Calculated properties

| crystal | symmetry | method | result |
|---|---|---|---|
| rhombohedral AgFeOSe | No. 160 | SCAN | net magnetic moment μ 1.08 μ_B/atom |
| cubic SrPbTi2O6 | No. 225 | PW91 | ν_VRH 0.255; longitudinal wave speed cL in a polycrystal 7.069 km s⁻¹; aggregate shear-wave velocity VS 4.056 km s⁻¹; elastic Debye temperature θD 580.7 K |